A surface Mo atom (bonded to 10 Mo, and to O of the adsorbate; 0.1 Å above the adsorbate-free surface's top heavy atom; one of 2 alike) beside reacted AlMe2(OiPr) (split into C4H10AlO (on Mo) and CH3 (on Mo)) on clean Mo(110) (coverage 0.89 per nm²) was studied in r2SCAN+rVV10 (remark: other products may be lower), where its smallest bonded Mo–Mo distance equals 2.63 Å, its maximum Mo–Mo bond length equals 3.24 Å and its length of the Mo-O bond to the adsorbed species equals 2.30 Å.